At the r2SCAN level, molybdenum at the coincidence-lattice interface between Rh(111) and the N-terminated (000-1) face of wurtzite-structure AlN (one impurity atom per 0.75 nm², near-coincidence match of 4:3 surface cells, in-plane rotation 30°, misfit accommodated by straining AlN -0.1% and -0.1%) (remark: not checked against measurements; an idealized interface, with no sites tried inside the AlN) shows a free-surface segregation energy from a substitutional site in bulk Rh (negative if bound) (solute on the Rh fracture surface) of -0.34 eV.